r2SCAN gives Zn on Al's site in rhombohedral LaAlO3 in R-3c (charge -1) (remark: such values missed their lab check, which had only other elements) an initial-state La 3d binding-energy shift from the perfect crystal (mean over 2 atoms 3.2 Å from the defect's centre) of -0.07 eV, an initial-state La 3d binding-energy shift from the perfect crystal (mean over 6 atoms 3.3 Å from the defect's centre) of -0.13 eV and an initial-state Al 2p binding-energy shift from the perfect crystal (mean over 2 atoms 3.8 Å from the defect's centre) of -0.25 eV.